Simulation summary

1. MgO [Fm-3m], B on Mg's site next to N on O's site, charge -1, spin 1/2, about Cs symmetry, nucleus: O with 5 Mg at 1.97 to 2.08 Å, 2.4 Å from the atom with the most spin, mean of 2 alike: r²SCAN on HSE06 geometries (remark: this charge is never the stable one) quadrupole coupling eQVzz/h of ¹⁷O 0.80 MHz, net spin on the atom (in its Voronoi cell) 0.042 electrons
2. monoclinic ZrO2 [P21/c], Nb on Zr's site next to a vacancy of O, charge +2, spin 1/2, on the O site with 3 Zr at a mean 2.09 Å, about C1 symmetry, nucleus: O with 1 Nb at 1.93 Å and 2 Zr at 2.18 to 2.24 Å, 1.93 Å from the atom with the most spin: PBEsol on HSE06 geometries (remark: the sign means little, as η is near 1) quadrupole coupling eQVzz/h of ¹⁷O 1.52 MHz
3. zirconium orthosilicate (ZrSiO₄) [#141], Hᵢ–Y_Zr complex, charge -1, spin 1/2, about C1 symmetry, nucleus: O with 1 Si at 1.61 Å and 2 Zr at 2.16 to 2.20 Å, 2.16 Å from the atom with the most spin: HSE06 hybrid DFT (remark: this charge is never the stable one; the sign means little, as η is near 1) quadrupole coupling eQVzz/h of ¹⁷O -2.77 MHz, field-gradient asymmetry η 0.93
4. HfSiO4 [I41/amd], Si on Hf's site next to a vacancy of Hf, charge -1, spin 1/2, about C1 symmetry, nucleus: O with 1 Si at 1.63 Å and 2 Hf at 2.11 to 2.32 Å, 2.78 Å from the atom with the most spin: r²SCAN on HSE06 geometries quadrupole coupling eQVzz/h of ¹⁷O 2.73 MHz, net spin on the atom (in its Voronoi cell) 0.033 electrons
5. wurtzite zinc(II) oxide, Ir_Zn defect, charge 0, spin 3/2, about C3v symmetry, nucleus: O with 4 Zn at 1.96 to 1.98 Å, 4.94 Å from the atom with the most spin, mean of 3 alike: r²SCAN on HSE06 geometries quadrupole coupling eQVzz/h of ¹⁷O 0.32 MHz, net spin on the atom (in its Voronoi cell) 0.003 electrons
6. monoclinic gallia, V_O–In_Ga complex, charge +1, spin 1/2, on the Ga site with 4 O at a mean 1.84 Å and the O site with 3 Ga at a mean 1.91 Å, about Cs symmetry, nucleus: O with 2 Ga at 1.82 to 1.92 Å and 1 In at 2.05 Å, 2.05 Å from the atom with the most spin, mean of 2 alike: r²SCAN on HSE06 geometries (remark: this charge is never the stable one) quadrupole coupling eQVzz/h of ¹⁷O 6.41 MHz, net spin on the atom (in its Voronoi cell) 0.061 electrons
7. hafnium dioxide (HfO₂) [#29], Ti_Hf–Si_Hf complex, charge -3, spin 3/2, about C1 symmetry, nucleus: O with 1 Si at 1.67 Å, 1 Hf at 2.11 Å and 1 Ti at 2.20 Å, 2.2 Å from the atom with the most spin: PBEsol on HSE06 geometries (remark: a state with opposed spins is lower; the ground state is unsure; the electron may be partly the host's own; the sign means little, as η is near 1) quadrupole coupling eQVzz/h of ¹⁷O -2.61 MHz
8. cubic yttrium(III) oxide [#206], Hf_Y defect, charge 0, spin 1/2, on the Y site with 6 O at a mean 2.28 Å, about C1 symmetry, nucleus: O with 4 Y at 2.21 to 2.29 Å, 4.47 Å from the atom with the most spin: r²SCAN on HSE06 geometries (remark: the sign means little, as η is near 1) quadrupole coupling eQVzz/h of ¹⁷O -0.96 MHz
9. θ-aluminium oxide, Hᵢ–Hᵢ complex, charge -1, spin 1/2, about C1 symmetry, nucleus: O with 1 H at 1.50 Å and 3 Al at 1.84 to 1.92 Å, 1.5 Å from the atom with the most spin: r²SCAN on HSE06 geometries (remark: this charge is never the stable one) quadrupole coupling eQVzz/h of ¹⁷O -1.10 MHz, net spin on the atom (in its Voronoi cell) 0.224 electrons
10. rutile GeO2 [P42/mnm], Tc on Ge's site, charge +2, spin 1/2, about D2h symmetry, nucleus: O with 3 Ge at 1.88 to 1.93 Å, 3.33 Å from the atom with the most spin, mean of 4 alike: r²SCAN on HSE06 geometries quadrupole coupling eQVzz/h of ¹⁷O 7.68 MHz, net spin on the atom (in its Voronoi cell) 0.000 electrons
11. ordered Hf₀.₅Zr₀.₅O₂ [#7], W_Hf–Al_Hf complex, polar orthorhombic phase, Hf and Zr in alternate (001) planes, charge -2, spin 3/2, about C1 symmetry, nucleus: O with 1 Zr at 2.11 Å, 1 W at 2.13 Å and 1 Hf at 2.14 Å, 2.13 Å from the atom with the most spin: HSE06 hybrid DFT (remark: the sign means little, as η is near 1) quadrupole coupling eQVzz/h of ¹⁷O -2.12 MHz, field-gradient asymmetry η 0.97
12. alpha-quartz silicon dioxide, Cuᵢ–Sn_Si complex, charge +2, spin 1/2, about C1 symmetry, nucleus: O with 2 Si at 1.68 Å and 1 Cu at 1.91 Å, 1.91 Å from the atom with the most spin: r²SCAN on HSE06 geometries quadrupole coupling eQVzz/h of ¹⁷O 5.25 MHz, net spin on the atom (in its Voronoi cell) 0.060 electrons